amorphous In-Zn-O with In:Zn = 1:2, O atom (bonded to 1 In and 4 Zn; to 4 Zn without the defect; 2.82 Å from the defect) at an O vacancy (charge 0; the missing O was bonded to 2 In and 2 Zn; nearest metals Zn at 2.1 Å, Zn at 2.2 Å, In at 2.3 Å, In at 2.6 Å and Zn at 3.3 Å) by r2SCAN (remark: such values missed their lab check; a learned potential made the glass; the sign means little, as η is near 1) -> quadrupole coupling C_Q of ¹⁷O 2.33 MHz, field-gradient asymmetry η 0.90
amorphous Ga-Zn-O with Ga:Zn = 1:1, Ga atom (bonded to 4 O; 3.16 Å from the defect) at an O vacancy holding one H (charge +1; as H on metal; the missing O was bonded to 2 Ga and 1 Zn; nearest metals Ga at 1.5 Å, Ga at 2.1 Å, Zn at 2.3 Å, Ga at 3.3 Å and Ga at 3.4 Å) by LAK on r²SCAN geometries (remark: such values missed their lab check; a learned potential made the glass) -> quadrupole coupling C_Q of ⁷¹Ga 16.5 MHz
zinc-blende SiGe, vacancy–B defect pair (VSi–BSi), an ordered alloy, net spin 1 μB at charge 0 and 2 μB at charge -1 by DD-r²SCAN (remark: the spin is unsure; such values missed their lab check) -> relaxation energy (charge 0, from the geometry of charge -1) 0.08 eV, Huang Rhys factor (charge 0, from the geometry of charge -1) 8.1, effective phonon energy (charge 0, along the 0/-1 configuration coordinate) 10 meV, relaxation energy (charge -1, from the geometry of charge 0) 0.11 eV, Huang Rhys factor (charge -1, from the geometry of charge 0) 9.9, effective phonon energy (charge -1, along the 0/-1 configuration coordinate) 12 meV
sulfur at the coincidence-lattice interface between Ru(0001) and the Si-terminated (111) face of cubic 3C-SiC, most stable interstitial site, one solute atom per 0.76 nm², matched at 4:3 surface cells, rotated by 30°, SiC strained by 1.4% and 1.4% by r2SCAN (remark: not checked against measurements; an idealized interface, with no sites tried inside the SiC) -> segregation energy from a substitutional site in bulk Ru (negative if bound) -0.06 eV
surface-fluorinated monoclinic ZrO2(-111) (F coverage: 18.0 atoms/nm²), reaction Zr* + 4 F* + 2 SiH4(g) → Zr vacancy + ZrH2F2(g) + 2 SiH3F(g) at a top Zr atom (originally bonded to 6 F; already out on the surface, 6.4 Å from its lattice site), in a rebuilt form of the surface, 1.33 nm² cell by HSE06-D3(BJ)//r²SCAN+rVV10 (remark: r2SCAN+rVV10 missed its lab check on which materials etch; the surface has many rebuilt forms, and lower ones may exist; the surface is metastable, as it has a lower form) -> overall reaction energy per atom removed 4.72 eV
reaction N2H4* → 2 NH2* on Ru(10-15) precovered with 1.2 chd per nm², 1.69 nm² cell, chd: 1,3-cyclohexadiene by RPBE//rev-vdW-DF2 -> activation barrier from the adsorbed reactant 0.21 eV, reverse activation barrier from the separately adsorbed products 2.66 eV
amorphous In-Zn-O with In:Zn = 1:1, In atom (bonded to 5 O; 3.95 Å from the defect) at an O vacancy holding one H (charge +1; as H on metal; the missing O was bonded to 1 In and 3 Zn; nearest metals Zn at 2.0 Å, In at 2.2 Å, Zn at 2.3 Å, In at 3.0 Å and Zn at 3.1 Å) by r2SCAN (remark: not checked against measurements; a learned potential made the glass; includes a lasting rearrangement of the glass; without the cell's charged background, about 0.2 eV higher per unit of positive charge; with the core hole its sign may differ) -> initial-state In 1s binding-energy shift (relative to its element's mean in the defect-free film) 0.38 eV, initial-state In 1s binding-energy shift (relative to the same atom without the defect) 0.24 eV
monoclinic ZrO2, Y–F defect pair (YZr–FO), charge +1, spin 1/2, on the O site with 3 Zr at a mean 2.09 Å, about C1 symmetry, nucleus: Zr with 7 O at 2.07 to 2.19 Å, 2.16 Å from the atom with the most spin by DD-PBE0 on HSE06 geometries (remark: the isotropic part lacks core polarization) -> axial ⁹¹Zr hyperfine coupling b (A∥ = a + 2b) -0.71 MHz
HCOO on Cl-precovered Mo(321) (7.2 Cl/nm²), 1.11 nm² cell by rev-vdW-DF2 -> net Bader charge on the adsorbate -0.65 e, work function change on adsorption -0.34 eV, highest harmonic wavenumber of the adsorbate 2976 cm-1
reactant complex of the gas-phase abstraction Sc(MeCp)3 + OH → Sc(cyclo[C(CH2)CHCHCHCH])(MeCp)2 + H2O, doublet by PW6B95-D3(BJ)//ωB97X-D3(BJ) (remark: not checked against measurements) -> enthalpy at 298 K relative to the separated reactants -230.0 kJ/mol
amorphous In-Ga-O with In:Ga = 1:1, O atom (bonded to 2 In and 1 Ga; to 2 In and 2 Ga without the defect; 1.68 Å from the defect) at interstitial H (charge +1; as a hydroxyl; nearest metals Ga at 2.5 Å, In at 2.7 Å, In at 2.7 Å, Ga at 2.8 Å and In at 3.1 Å) by HSE06 on r²SCAN geometries (remark: such values missed their lab check; a learned potential made the glass) -> quadrupole coupling C_Q of ¹⁷O 3.28 MHz
α-cristobalite SiO2(101) with single silanols (one OH per surface Si) at 4.9 per nm², reaction O-WCl4* + NH3 → O-WCl3(NH2)* + HCl (co-reactant's ligand exchange; following O-H* + WCl5 → O-WCl4* + HCl; the grafted W is bonded to one O and one OH of the surface), 1.63 nm² cell by r²SCAN+rVV10 (remark: the saddle may be that of another motion) -> zero-point correction to the activation barrier (from the adsorbed state) -0.18 eV, zero-point correction to the transition-state energy (relative to the separated reactants) -0.05 eV
cubic GaP, vacancy–S defect pair (VGa–SP), charge -1, spin 1/2, about Cs symmetry, nucleus: P with 3 Ga at 2.33 to 2.37 Å, with the most spin, mean of 2 alike by r²SCAN on HSE06 geometries (remark: the isotropic part lacks core polarization) -> isotropic ³¹P hyperfine coupling a 485 MHz, axial ³¹P hyperfine coupling b (A∥ = a + 2b) 105 MHz
amorphous In-Ga-O with In:Ga = 2:1, O atom (neighbours Ga at 1.98 Å (which has 5 O), In at 2.14 Å (5 O), In at 2.18 Å (6 O), In at 2.27 Å (6 O)), defect-free, quenched sample 8, 1 eV broadening, energy scale calibrated to ZnO's measured peak by r²SCAN with half a core hole (remark: not checked against measurements; a learned potential made the glass) -> peak cross-section of the O K-edge absorption (1st of 4 peaks) 1.11 Mb, peak cross-section of the O K-edge absorption (2nd of 4 peaks) 0.93 Mb, peak cross-section of the O K-edge absorption (3rd of 4 peaks) 0.83 Mb, peak cross-section of the O K-edge absorption (4th of 4 peaks) 0.44 Mb
initially bare ZrN(100), after adsorbing 19.1 F per nm², reaction 1/2 F2(g) → F(surface), 0.84 nm² cell by rev-vdW-DF2//r²SCAN+rVV10 (remark: not checked against measurements; a rebuilt layer, which a real surface needn't reach; the slab may be too thin) -> mean reaction energy (from zero up to this coverage) -4.19 eV, mean reaction energy (from 14.3 per nm² up to this coverage) -3.60 eV
single Cr atom on free-standing graphene with a V4 pore formed by removing a C atom together with its three nearest neighbours, 6 rim atoms each capped by one H, at the transition state for passing through by r²SCAN+rVV10 (remark: a lower path may be missing) -> shortest Cr-H distance 2.03 Å
monoclinic (P21/c) ZrO2 with Ga on 9.38% of the cation sites and V on 9.38% of the cation sites, stress-free, one quasi-random Zr26Ga3V3O64 cell by r²SCAN+rVV10 -> density 5.651 g/cm³, effective polar phonon frequency 331 cm-1
beta-Ga2O3, Si–Be defect pair (SiGa–BeGa), charge +1, spin 1/2, on the Ga site with 4 O at a mean 1.84 Å and the Ga site with 4 O at a mean 1.84 Å, about Cs symmetry, nucleus: Be with 3 O at 1.60 to 1.64 Å, part of the defect, 2.04 Å from the atom with the most spin by HSE06 -> net p spin on the atom (in its PAW sphere) -0.004 electrons
Re_Ta in a-Ta50C25N25, mean over sites by PBEsol on r²SCAN geometries (remark: not checked against measurements; a learned potential made the glass) -> substitution energy (against bulk Re and bulk Ta) 1.53 eV
InP (F-43m) with a substitutional tin concentration of 1.2×10²¹ cm⁻³ (6.25% of the phosphorus sublattice), periodic array of neutral dopants, at the undoped r2SCAN+rVV10 lattice, no spin-orbit coupling by TASK on r²SCAN geometries (remark: not checked against measurements; its carriers are neither clearly free nor bound; the valence band edge is ill-defined) -> mean energy of the Sn p level in the valence band (above the valence band edge) -0.09 eV, bottom of the Sn p level in the valence band (above the valence band edge) -0.30 eV, top of the Sn p level in the valence band (above the valence band edge) 0.20 eV, filling of the Sn p level in the valence band 100 %, share on Sn of the Sn p level in the valence band 30 %
Zr in P6_3/mmc, Mn_i diffusion by r2SCAN (remark: not checked against measurements) -> solution energy at the highest saddle (against bulk Mn) 1.99 eV
amorphous HfO2 capacitor with TiN(001) electrodes, O atom (bonded to 3 Hf at 1.99 to 2.19 Å; 2.2 Å from the defect's centre; 3.6 Å into the amorphous HfO2 from the electrode's outer plane) at interstitial F (1.7 Å into the amorphous HfO2 from the electrode's outer plane) in a stack by LAK ΔSCF on r²SCAN geometries (remark: atoms' shifts narrowly missed their lab check; one small model of the interface; the stack has a lower, rebuilt form; includes a wider rearrangement of the stack; atoms move off their sites; the oxide's binding energies are probably too high) -> core-level O 1s binding energy (from the Fermi level, calibrated to one measured line) 531.00 eV
bare Re(0001) surface, ordered monolayer of the phosphonic acid C10H6F17O3P (R-PO(OH)2 → RPO3H* + ½ H2, R = 1H,1H,2H,2H-perfluorodecyl), 3.81 molecules per nm², 1 per cell by rev-vdW-DF2 (remark: this kind of calculation missed its lab check; such tilts were far too large) -> tilt of the tails from the surface normal 33 degrees
Ni3Si in Pm-3m, Ti diffusion by exchange with a vacancy, on Ni's site, paired with a vacancy of Ni by r2SCAN -> Bader charge of Ti (at the transition state) 1.42 e, magnetic moment of Ti (at the transition state) 0 μB, relaxation volume (at the transition state) 5.3 Å³, shortest Ti-Ni distance (at the transition state) 2.41 Å, shortest Ti-Si distance (at the transition state) 2.57 Å